Simulation summary

Within DFT-PBEsol, TiSiP (space group P4/nmm) (+0.5% [110] uniaxial strain) is found to have a volume of 14.4 Å³/atom. LuScSi (space group I4/mmm) was studied in DFT-PBEsol, where its volume equals 21.0 Å³/atom.